DFT results

Compound; Space group; System; Method; Remark; Result
CuAu-I ordered In0.5Ga0.5As; P-4m2; Ru substituting for Ga, an ordered alloy, in its lowest form at each charge; r²SCAN; not checked against measurements; "lowest principal elastic dipole moment at charge 0 (positive sign: defect expands the lattice) -4.0 eV; intermediate eigenvalue of the elastic dipole tensor in charge state 0 (positive for lattice expansion) -3.1 eV; largest eigenvalue of the defect force-dipole tensor at charge 0 (positive when the defect expands the lattice) 2.3 eV"
Li2Pt; P6/mmm; r2SCAN structure; PBEsol + Boltzmann transport with a constant relaxation time; "the same calculation in r2SCAN missed its lab check on Hall coefficients for a constant mean free path; the lattice has imaginary phonons at 295 K in one or more functionals; a component's sign depends on the scattering that is assumed; so anisotropic that a polycrystal's value can lie far from the mean"; "ordinary Hall effect (OHE) coefficient in a weak a-axis magnetic field at 295 K (negative for electrons) -1.22 ×10⁻¹⁰ m³/C; low-field ordinary R_H (295 K, H ∥ c) 0.458 ×10⁻¹⁰ m³/C; ordinary Hall coefficient R_0 in the weak-field limit at 295 K, averaged over directions (negative for electron-like carriers) -0.659 ×10⁻¹⁰ m³/C"
4H-silicon carbide; -; pair made of O at an interstitial site and Ga substituting for Si, 4H polytype, charge +1, Cs symmetry, local vibrational mode: the highest of 3, mainly a stretch of C-O; r²SCAN; -; "ν_harm(¹⁸O) − ν_harm(¹⁶O) for isotopic substitution of the defect O -32.0 cm⁻¹; ¹²C→¹³C isotope shift of the harmonic frequency for one C atom 1.31 Å from the defect's O -28.4 cm⁻¹"
CaAg2Ge2; I4/mmm; -; PBEsol; not checked against measurements; "A_FS (sum of spin-up and spin-down) 20.2 Å⁻²; mean Fermi velocity v_F 9.25 ×10⁵ m/s; N(E_F) 0.274 states/(eV atom)"